DFT results

## CoRu2O6 (P-31m)
r2SCAN+U results
magnetic moment: 0.33 μB per atom

## Co2MnMoO6 (R3)
r2SCAN+U results
density: 5.58 g/cm³
energy above competing phases: 53 meV/atom

## Fe3Ti4O13 (Cm)
r2SCAN+U results
formation energy: -2.53 eV per atom

## HfAu (P4/nmm)
PBE results
calculated band gap: 0.00 eV